First-principles data

At the transition-state theory on r²SCAN+rVV10 level, the reaction O-H* + O-Hf(C5H5)(NMe2)2* → (O)2Hf(C5H5)(NMe2)* + HNMe2 (later ligand exchange; following O-H* + HfCp(NMe2)3 → O-Hf(C5H5)(NMe2)2* + HNMe2; the grafted Hf is bonded to one O of the surface) on OH-covered a-SiO2 with 4.1 OH nm⁻² (1.45 nm² cell) (remark: this method missed its lab check on barriers; one patch of a glass that a learned potential made) shows a common logarithm of the reaction rate constant over the barrier (s⁻¹) at T = 100 °C of 9.4, a common logarithm of the reaction rate constant over the barrier (s⁻¹) at T = 200 °C of 10.1, a common logarithm of the reaction rate constant over the barrier (s⁻¹) at T = 300 °C of 10.5 and a common logarithm of the reaction rate constant over the barrier (s⁻¹) at T = 400 °C of 10.9. At the transition-state theory on r²SCAN+rVV10 level, the reaction SiHCl3(g) → SiCl3* + H* (dissociative adsorption) at the two atoms of the upper terrace's last dimer (bare Si and bare Si) on adsorbate-free Si(001)-2×1 with SB steps in the rebonded configuration (4.73 nm² cell) (remark: this method missed its lab check on barriers; the steps were kept buckled, though a level form with spins is lower in some methods) shows a log10 k_ads→TS (k in s⁻¹) at 800 °C of 9.9 and a log10 k_ads→TS (k in s⁻¹) at 1000 °C of 10.2. At the transition-state theory on HSE06-D3(BJ)//r²SCAN+rVV10 level, the reaction O-Hf(C5H5)(NMe2)2* + O3 → O-Hf(C5H5)(NMe2)(NMeCH2-OOOH)* (oxidant's insertion; following O-H* + HfCp(NMe2)3 → O-Hf(C5H5)(NMe2)2* + HNMe2; the grafted Hf is bonded to two O of the surface) on hydroxylated m-HfO2(-111) with 2.3 terminal and 2.3 bridging OH groups per nm² (1.31 nm² cell) (remark: not checked against measurements; a barrierless path may exist; a higher saddle may lie on the way; an electron probably moves on adsorption; one determinant describes ozone poorly; the surface has already gained unpaired spins) shows a log10 k_ads→TS (k in s⁻¹) at 100 °C of -1.9, a log10 k_ads→TS (k in s⁻¹) at 200 °C of 1.3, a log10 k_ads→TS (k in s⁻¹) at 300 °C of 3.4 and a log10 k_ads→TS (k in s⁻¹) at 400 °C of 4.9. At the transition-state theory on HSE06-D3(BJ)//r²SCAN+rVV10 level, the reaction O-H* + O-Sn(NMe2)3* → (O)2Sn(NMe2)2* + HNMe2 (later ligand exchange; following O-H* + Sn(NMe2)4 → O-Sn(NMe2)3* + HNMe2; the grafted Sn is bonded to two O of the surface) on OH-covered a-InGaZnO4 with 6.9 OH nm⁻² (1.16 nm² cell) (remark: r2SCAN+rVV10 missed its lab check on barriers; one patch of a glass that a learned potential made; the products lie above the transition state) shows a common logarithm of the reaction rate constant over the barrier (s⁻¹) at T = 100 °C of -0.1, a common logarithm of the reaction rate constant over the barrier (s⁻¹) at T = 200 °C of 2.5, a common logarithm of the reaction rate constant over the barrier (s⁻¹) at T = 300 °C of 4.1 and a common logarithm of the reaction rate constant over the barrier (s⁻¹) at T = 400 °C of 5.3. At the transition-state theory on HSE06-D3(BJ)//r²SCAN+rVV10 level, the reaction SiH3CH3(g) → SiH2CH3* + H* (dissociative adsorption) at the two atoms of one dimer (bare Si and bare Si) on clean Si(001)-(2×1) surface with one As substituted just below the reaction site (2.36 nm² cell) (remark: r2SCAN+rVV10 missed its lab check on barriers; its electronic state is in doubt) shows a log10 k_ads→TS (k in s⁻¹) at 800 °C of 10.1 and a log10 k_ads→TS (k in s⁻¹) at 1000 °C of 10.5. According to transition-state theory on HSE06-D3(BJ)//r²SCAN+rVV10 with a ωB97M-V cluster correction, the etch step (*Ge)2(*GeCl)GeCl + H2O(g) + H2O(g) → (*Ge)2(*GeCl)Ge(OH) + HCl(g) + H2O(g) (H2O replacing Cl, with a second H2O as the proton's relay) on Ge(100)-(2×1), with one Cl on each dimer atom (1.28 nm² cell) (remark: r2SCAN+rVV10 missed its lab check on barriers; a higher saddle may lie on the way; a lower path may exist; the products lie above the transition state; the saddle may be that of another motion) has a log10 of the elementary-step rate constant in s⁻¹ from the adsorbed state at T = 25 °C of -5.1, a log10 of the elementary-step rate constant in s⁻¹ from the adsorbed state at T = 250 °C of 1.9 and a log10 of the elementary-step rate constant in s⁻¹ from the adsorbed state at T = 600 °C of 5.5. At the transition-state theory on rev-vdW-DF2//r²SCAN+rVV10 level, the reaction SnH2* → Sn* + H2(g) (elimination from an adsorbed fragment; the group's H leaves with one of its own H atoms) bridging neighbouring atoms of two dimers in one row (Ge and Ge) on H-terminated Si(001)-(2×1) with one monolayer of Ge on top, bare only at the reaction site (2.36 nm² cell) (remark: not checked against measurements) shows a common logarithm of the reaction rate constant over the barrier (s⁻¹) at T = 400 °C of 3.6, a common logarithm of the reaction rate constant over the barrier (s⁻¹) at T = 600 °C of 5.9, a common logarithm of the reaction rate constant over the barrier (s⁻¹) at T = 800 °C of 7.3 and a common logarithm of the reaction rate constant over the barrier (s⁻¹) at T = 1000 °C of 8.3. At the transition-state theory on HSE06-D3(BJ)//r²SCAN+rVV10 with a ωB97M-V cluster correction level, the reaction SiH2Cl* + H* → SiH2* + HCl(g) (elimination from an adsorbed fragment; the group's Cl leaves with the other site's H, and its Si atom bonds to that site) at two neighbouring top atoms (C-SiH2Cl and C-H) on otherwise H-passivated 4H-SiC (000-1) surface (0.98 nm² cell) (remark: not checked against measurements) shows a decadic logarithm of the unimolecular rate constant in s⁻¹ for barrier crossing at 1100 °C of 2.3, a decadic logarithm of the unimolecular rate constant in s⁻¹ for barrier crossing at 1350 °C of 4.0 and a decadic logarithm of the unimolecular rate constant in s⁻¹ for barrier crossing at 1600 °C of 5.2. At the transition-state theory on HSE06-D3(BJ)//r²SCAN+rVV10 level, the reaction O-H* + HfCl4 → O-HfCl3* + HCl (first ligand exchange) on GaN(0001), with OH on three in four of the top Ga atoms and H2O on the rest (1.05 nm² cell) (remark: r2SCAN+rVV10 missed its lab check on barriers; other bonds change too; the polar slab has an unscreened field) shows a log10 k_ads→TS (k in s⁻¹) at 100 °C of -2.8, a log10 k_ads→TS (k in s⁻¹) at 200 °C of 0.4, a log10 k_ads→TS (k in s⁻¹) at 300 °C of 2.5 and a log10 k_ads→TS (k in s⁻¹) at 400 °C of 4.0. At the transition-state theory on RPBE//r²SCAN+rVV10 level, the etch step *NbCl3 + *Cl → NbCl4(g) (the Nb is an adatom, and takes Cl from the terrace) on Nb(110) bearing 4.9 terrace Cl per nm² (1.23 nm² cell) (remark: not checked against measurements; the products lie above the transition state) shows a log10(k [s⁻¹]) of the activated step at 25 °C of -0.1, a log10(k [s⁻¹]) of the activated step at 250 °C of 5.6 and a log10(k [s⁻¹]) of the activated step at 600 °C of 8.6. According to transition-state theory on r²SCAN+rVV10, the reaction Si3H8(g) + H* → SiH3* + Si2H6(g) (exchange with a surface group; the molecule's Si atom gives one of its own H atoms to the leaving group, and takes the surface's) at a surface Si atom on H-passivated Si(001)-(2×1) with one P atom immediately below the reaction site (2.36 nm² cell) (remark: not checked against measurements; its electronic state is in doubt; other bonds change too) has a log10 k_ads→TS (k in s⁻¹) at 800 °C of 6.4 and a log10 k_ads→TS (k in s⁻¹) at 1000 °C of 7.6. According to transition-state theory on rev-vdW-DF2//r²SCAN+rVV10, the ligand transfer F* + Al(CH3)3 → CH3* + AlF(CH3)2, which hands CH3 to a top Al atom (originally bonded to 2 O and 2 F) on fluorinated alpha-Al2O3(0001), 10.2 F/nm² (1.37 nm² cell) (remark: r2SCAN+rVV10 missed its lab check on barriers; a higher saddle may lie on the way; the products lie above the transition state; the saddle may be that of another motion; the starting site has a lower form) has a log10 k_ads→TS (s⁻¹) at 150 °C, adsorbed state as reactant of 11.6, a log10 k_ads→TS (s⁻¹) at 250 °C, adsorbed state as reactant of 11.8 and a log10 k_ads→TS (s⁻¹) at 350 °C, adsorbed state as reactant of 12.0. According to transition-state theory on HSE06-D3(BJ)//r²SCAN+rVV10, the reaction OH* + MeSO3H → O3SMe* + H2O (surface group's replacement) on hydroxylated cubic bixbyite In2O3(111) with 3.4 bridging OH groups per nm² (1.78 nm² cell) (remark: not checked against measurements; a barrierless path may exist; a higher saddle may lie on the way; a lower path may exist; the product isn't quite the equation's; the products lie above the transition state; the saddle covers only a later part of the step) has a log10(k/s⁻¹) from the start of the reaction path at 100 °C of 10.9, a log10(k/s⁻¹) from the start of the reaction path at 200 °C of 11.3, a log10(k/s⁻¹) from the start of the reaction path at 300 °C of 11.6 and a log10(k/s⁻¹) from the start of the reaction path at 400 °C of 11.8. According to transition-state theory on ωB97M-V//r²SCAN+rVV10, the ligand transfer O* + SF4 → O-SF3* + F*, which hands F to a top Mg atom (originally bonded to 5 O) on bare MgO(100) surface (1.41 nm² cell) (remark: not checked against measurements) has a log10 k_ads→TS (s⁻¹) at 150 °C, adsorbed state as reactant of 6.9, a log10 k_ads→TS (s⁻¹) at 250 °C, adsorbed state as reactant of 8.0 and a log10 k_ads→TS (s⁻¹) at 350 °C, adsorbed state as reactant of 8.8. According to transition-state theory on r²SCAN+rVV10, the reaction Mg(C5H5)2(g) + H* → MgC5H5* + C5H6(g) (exchange with a surface group; the molecule's C atom bonds to the surface group's H atom, and the rest of the molecule stays on the surface) at a surface N adatom on H-covered AlN(0001)-2×2 with N adatoms (1.00 nm² cell) (remark: not checked against measurements; a higher saddle may lie on the way; the products lie above the transition state; the saddle covers only a later part of the step) has a log10(k/s⁻¹) from the start of the reaction path at 1100 °C of 8.6, a log10(k/s⁻¹) from the start of the reaction path at 1350 °C of 9.2 and a log10(k/s⁻¹) from the start of the reaction path at 1600 °C of 9.7.